ullmannite-type IrBiSe by r2SCAN meta-GGA -> shear modulus G 76 GPa, elastic modulus (E) 191 GPa
orthorhombic SnTe (tin(II) telluride) (Pnma, No. 62), tin self-interstitial by a hydrogen-like model (on r2SCAN+rVV10's band mass) (remark: a hydrogen-like estimate) -> E_C − E_D (DD-RSH-CAM) 0.00 eV, DD-RSH-CAM energy separation between the deepest defect level and the nearer of the VBM and CBM 0.01 eV
Zr3NiAs2 (Pnma), interstitial C by r2SCAN meta-GGA -> binding energy of a single interstitial C atom 0.32 eV, partial atomic volume of a single added C atom 10.0 Å³, M_tot(host cell + one C atom) − M_tot(host cell) 0.00 Bohr magnetons
monoclinic W2AuBiO8 (C2/m, No. 12) by r2SCAN+rVV10 -> density ρ 9.31 g cm⁻³, decomposition energy (negative if stable) 75 meV/atom, cohesive energy of the solid 5.65 eV per atom
YSc2Sb (Cmcm) by r2SCAN+rVV10 -> highest magnetic moment on any atom 0.37 Bohr magnetons, spontaneous magnetization 0.00 T, magnitude of the spin polarisation P at the Fermi energy 0.00 %, energy change from FM to the most stable non-FM ordering -13 meV per magnetic atom
Tb2Er3Ge4 (P21/c) by r2SCAN meta-GGA (remark: 4f levels left out) -> calculated band gap 0.00 eV
orthorhombic Pt3W5 (221) surface (Cmmm, No. 65) by RPBE (remark: on (221), next to W) -> dissociation barrier of adsorbed N2 (RPBE) 0.54 eV
orthorhombic Ir5Th2B4 (010) surface (Fmmm, No. 69) by r2SCAN meta-GGA -> adsorption energy of intact N2 (r²SCAN) -1.50 eV
hexagonal Tl3AsO4 (thallium(I) arsenate) (P63, No. 173) by DD-r2SCANH with spin-orbit coupling -> calculated band gap 3.84 eV
hexagonal Hf3BaN4 (P63/mmc, No. 194) by r2SCAN meta-GGA -> incompressibility 193 GPa
orthorhombic TiGe2 (titanium digermanide) (Cmcm, No. 63), (111) surface plane by r2SCAN meta-GGA -> surface energy 1.18 J/m²
orthorhombic Pt3Sc2Si5 (Ibam, No. 72) by r2SCAN meta-GGA -> density ρ 8.36 g cm⁻³, decomposition energy (negative if stable) 36 meV/atom, cohesive energy of the solid 5.72 eV per atom, DOS at the Fermi level 0.25 per eV per atom
tetragonal Zr3Si (101) surface (P42/n, No. 86) by r2SCAN+rVV10 -> surface energy 2.07 J/m²
L12 Pt3Sn (Pm-3m), (111) surface by r2SCAN+rVV10 -> work function Φ 5.26 eV
monoclinic MoY2O6 (42-1) surface by HSE06, as a correction to r2SCAN (remark: about 1.6 eV more on a face of like energy) -> electron affinity χ calculated with HSE06 3.60 eV, HSE06 E_vac − E_VBM at the most stable surface 7.24 eV
NaBaCa (P4/nmm) by r2SCAN+rVV10 -> net spin moment 0.00 μB/atom